First-principles data

Compound  Space group  System  Theory  Remark  Result
silicon  Fd-3m, No. 227  Ni substituting for Si at the interstitial-type Frank partial, Burgers vector 1/3⟨111⟩, line along ⟨110⟩, fault plane (111), core structure: 5/7 ring, with every atom fourfold, one defect per 15.4 Å of line  HSE06 on r²SCAN geometries  the same calculation in r2SCAN missed its lab check  dislocation binding energy for a Fermi level 0.19 eV above the valence band maximum, positive if attractive 1.92 eV; dislocation binding energy for a Fermi level 0.8 eV above the valence band maximum, positive if attractive 1.84 eV
silicon carbide  P6_3mc, No. 186  O substituting for C at the 30° C-core basal Shockley partial, 4H polytype, Burgers vector 1/3⟨1-100⟩, line along ⟨11-20⟩, glide plane (0001), core structure: glide set, with its core atoms paired along the line, one defect per 12.3 Å of line  r2SCAN  this method missed its lab check in Si  binding energy to the dislocation (positive = attractive) for a mid-gap Fermi level, charge state 0 at the core and +2 in the bulk 3.80 eV; Eb to the dislocation (q = +1, Eb > 0 attractive) 3.87 eV; Eb to the dislocation (q = 0, Eb > 0 attractive) 4.87 eV
GaAs  F-43m  Mn on Ga's site at the As core of the 30° Shockley partial, Burgers vector 1/6⟨112⟩, line along ⟨110⟩, glide plane (111), core structure: glide set, with its core atoms paired along the line, one defect per 16.0 Å of line  r2SCAN  this method missed its lab check in Si  Eb to the dislocation (q = 0, Eb > 0 attractive) 0.65 eV